Task: estimate the HSE06 result for an AsGaIn≡As• centre near the interface of Al2O3 on As-terminated In0.5Ga0.5As(001) (bottom As-terminated (001) In0.5Ga0.5As/Al2O3 interface #2, site 1.3 Å into In0.5Ga0.5As) (remark: one site in one model; the defect moves or rebonds away from this site).
Answer: total spin magnetization in charge state +1 0.00 μ_B, shortest bond length of the As atom, to As, charge state +1 2.485 angstrom and atomic charge of As in the intrinsic atomic orbital basis, charge state +1 0.09 e

Task: estimate the PBE0-D3(BJ)//ωB97X-D3(BJ) result for gaseous Sn(tBu)⁻ (triplet, anion of: (tert-butyl)tin) (remark: the singlet is spin-contaminated, so the true gap is probably about twice this).
Answer: electronic energy difference (singlet minus triplet) 0.22 eV